DFT results

At the r²SCAN+rVV10 level, a free-standing (011) slab of polar orthorhombic (Pca21) ZrO2 with 8 cation layers (polar c axis, 2 O replaced with F (2 F per O) on each face of a 38 Å² surface cell) (remark: not checked against measurements; includes the effect of the field from its faces' net charge; the bare film is only metastable; it may have no barrier to the lower form; only metastable) shows an E(products) − E(reactants) per O replaced by 2 F when the clean slab reacts with HF and liberates H2O of -2.490 eV. At the ωB97M-V/SMD//B3LYP-D4 level, Sn–N bond cleavage in Sn(OH)3-NHSn(OH)3 (a cluster model of the oxidized tin nitride surface) by F⁻ in aqueous solution (3 extra explicit H2O, [etchant] = 1 M, incoming ligand coordinates to the metal first) (remark: this method missed its lab check; includes the metal's uptake of water; the metal may hold too few waters; forms with a further bridge, which can be much lower, were left out) shows a ΔG at 25 °C from the separated reactants to the first transition state (Sn–F bond formation with hydrogen transfer) of -72.4 kJ/mol and a G_rel(TS2) at 25 °C (Sn–N bond rupture, isolated reactants = 0) of -60.5 kJ/mol.